{"compound": "MnTiF6", "space_group": "Fm-3m", "method": "RS-DDH", "net magnetic moment μ [μ_B/atom]": 0.6}
{"compound": "trigonal PbCa₂CuSi₂O₈", "space_group": "P-3m1", "method": "DFT-r2SCAN", "net magnetic moment μ [μ_B/atom]": 0.1}